crystal  symmetry  theory  density [g/cm³]  mean distance to the nearest neighbour [Å]  lattice constant a [Å]  lattice constant b [Å]  lattice constant c [Å]  β of the conventional cell [°]
Ga8P4AsNSb2  Cm, no. 8  DFT (r2SCAN)  4.955  2.304  26.74  3.898  6.735  104.5